Simulation summary

| Crystal | Space group | System | Method | Remark | Result |
|---|---|---|---|---|---|
| Ca₂NiAuN | P4/mmm | - | DFT (PBEsol) | - | density of states N(E) averaged over approximately EF ± 0.4 eV 0.484 states/eV per atom |
| Ti₃Ir₂Si₃ | Cmcm | neutral titanium antisite on the silicon site (TiSi) (next to 2 Ir and 7 Ti), 48-atom supercell | DFT (PBEsol) | - | density of states N(E) averaged over approximately EF ± 0.4 eV 0.661 states/eV per atom |
| Cs₂AgPbBr₃Cl₃ | Fmm2 | - | r2SCAN meta-GGA | - | density of states N(E) averaged over approximately EF ± 0.4 eV 0.158 states/eV per atom; maximum phonon frequency at Γ (simulation cell) 215.1 cm⁻¹ |
| Sc₃HfAl₈ | Cm | - | r2SCAN+SOC | - | density of states N(E) averaged over approximately EF ± 0.4 eV 0.443 states/eV per atom |
| Pt₅PdZn₂ | Pbam | cadmium incorporated on the zinc sublattice (CdZn), 1 out of 8 | r2SCAN+D3(BJ) | - | density of states N(E) averaged over approximately EF ± 0.4 eV 0.770 states/eV per atom |
| ZrNi₂Zn₃ | P6/mmm | neutral nickel antisite on the zinc site (NiZn), 36-atom supercell | r2SCAN meta-GGA | - | density of states N(E) averaged over approximately EF ± 0.4 eV 0.578 states/eV per atom |
| VSnS₂Se₂ | Cm | - | r2SCAN meta-GGA | - | density of states N(E) averaged over approximately EF ± 0.4 eV 0.418 states/eV per atom; spin polarization ratio near the Fermi energy 64.00 %; maximum site-projected spin moment 1.272 μ_B |
| Cu₂STe | P4mm | - | DFT-LDA | - | density of states N(E) averaged over approximately EF ± 0.4 eV 0.599 states/eV per atom |
| AgAl7 | P4/mmm | - | r2SCAN-L | doubtful | density of states N(E) averaged over approximately EF ± 0.4 eV 0.363 states/eV per atom |
| MoIr₃O₈ | R3̄ | neutral vacant oxygen site (VO) (next to 2 Ir and 1 Mo), 24-atom supercell | DFT-LDA | - | density of states N(E) averaged over approximately EF ± 0.4 eV 0.401 states/eV per atom |
| InGaNAs | Pmm2 | neutral vacant arsenic site (VAs), 32-atom supercell | DFT-LDA | - | density of states N(E) averaged over approximately EF ± 0.4 eV 0.109 states/eV per atom |
| Mg₃CuZn₂CdSi₂ | Amm2 | - | r2SCAN meta-GGA | - | density of states N(E) averaged over approximately EF ± 0.4 eV 0.296 states/eV per atom |
| Ni₄CuIn | F4̄3m | - | WC | not the ground state; doubtful | density of states N(E) averaged over approximately EF ± 0.4 eV 1.002 states/eV per atom |
| B8 AlP | - | - | PBEsol+D3(BJ) | - | density of states N(E) averaged over approximately EF ± 0.4 eV 0.185 states/eV per atom |
| Ag₄Zn₂Al | Cmmm | neutral vacant silver site (VAg) (10-fold site), 28-atom supercell | DFT (PBEsol) | doubtful | density of states N(E) averaged over approximately EF ± 0.4 eV 0.300 states/eV per atom |
| CaNi₄O₈ | R3̄m | cobalt incorporated on the nickel sublattice (CoNi) (site 1 of 2), 1 out of 8 | DFT-LDA | - | density of states N(E) averaged over approximately EF ± 0.4 eV 0.614 states/eV per atom; spin polarization ratio near the Fermi energy 13.88 %; total spin moment ms of the cell 1.604 μ_B; maximum site-projected spin moment 1.084 μ_B |
| Ru₉Zn₇Sb₈ | Fm3̄m | indium incorporated on the zinc sublattice (InZn) (8-fold site), 1 out of 7 | rev-vdW-DF2 | - | density of states N(E) averaged over approximately EF ± 0.4 eV 0.518 states/eV per atom |
| Cu₂GeS₃ | Cm | - | rev-vdW-DF2 | - | density of states N(E) averaged over approximately EF ± 0.4 eV 0.132 states/eV per atom |
| YNiP | P6₃/mmc | cobalt incorporated on the nickel sublattice (CoNi), 1 out of 12 | r2SCAN meta-GGA | - | density of states N(E) averaged over approximately EF ± 0.4 eV 0.476 states/eV per atom |
| LaIr₂Ga₂ | P4/nmm | neutral iridium antisite on the lanthanum site (IrLa), 30-atom supercell | DFT (PBEsol) | - | density of states N(E) averaged over approximately EF ± 0.4 eV 0.534 states/eV per atom |
| TaW7 | Pm-3 | Zr substituting for Ta, 1 in 8 | HSE06 hybrid DFT | doubtful | density of states N(E) averaged over approximately EF ± 0.4 eV 0.421 states/eV per atom |
| WC-type MoC | - | silicon incorporated on the carbon sublattice (SiC), 1 out of 18 | r2SCAN meta-GGA | - | density of states N(E) averaged over approximately EF ± 0.4 eV 0.241 states/eV per atom |
| Nb3B2 | P4/mbm | Br substituting for B, 1 in 12 | r2SCAN meta-GGA | - | density of states N(E) averaged over approximately EF ± 0.4 eV 0.305 states/eV per atom |
| MgTi₂Rh₃ | P4/mmm | - | HSE06 hybrid DFT | - | density of states N(E) averaged over approximately EF ± 0.4 eV 0.479 states/eV per atom |